First-principles data

Task: estimate the r2SCAN+rVV10 result for a substrate-free film with 7 layers of cations cut parallel to (001) from a theta-phase Al2O3 crystal (C2/m) (indexed with a = 11.8 Å, b = 2.9 Å, c = 5.6 Å, no adsorbates) (remark: not checked against measurements).
Answer: surface excess stress parallel to the cell edge of length 2.90 Å (positive values indicate tension) -3.26 N/m, τ⊥ (surface stress normal to the 2.90 Å cell edge, tension positive) 3.14 N/m and unsigned shear surface stress along the cell's 2.90 Å side 0.00 N/m